Calculated properties

When the Sr-Ag-Ga compound Sr2AgGa3 (space group Pmm2) is calculated with r²SCAN, the volume per atom is 26 A^3/atom.